First-principles data

Q: What does HISS give for PdMn7 [Fm-3m] (remark: doubtful)?
A: The volume is 18 Å³/atom.

Task: estimate the PBEsol+DMFT result for the barium copper oxide BaCu3O4 [Cmmm].
Answer: long-time d-shell moment in the paramagnet (maximum over sites) 0.456 Bohr magnetons, maximum instantaneous local moment of a d shell 0.909 Bohr magnetons and quasiparticle mass enhancement 3.124

Q: What does r²SCAN give for Ca2CdTeO6 [R3] (remark: without LO-TO splitting)?
A: The maximum zone-center phonon frequency (no LO-TO splitting) is 707 cm^-1.

Task: estimate the r²SCAN result for the strontium aluminum iron oxide Sr6AlFeO2 [Fm-3m] (-1.5% strain applied along the [111] axis).
Answer: net magnetic moment μ 0.1 μB/atom